Calculated properties

Formula	Symmetry	Method	Remark	Result
Mo3TaS4Te4	Pm, no. 6	rev-vdW-DF2	-	density of states within about 0.4 eV of the Fermi energy 0.311 states/eV per atom
zinc metastannate (ZnSnO3)	P4/mbm, no. 127	TASK	-	CBM effective mass 0.24 m_0
Ti3SiB	Cmcm, no. 63	optB88-vdW	doubtful: it includes the strain energy of another functional's geometry	ΔEf -0.58 eV per atom
CB4Cl6O	R3m, no. 160	DD-PBE0	-	theoretical E_gap 6.86 eV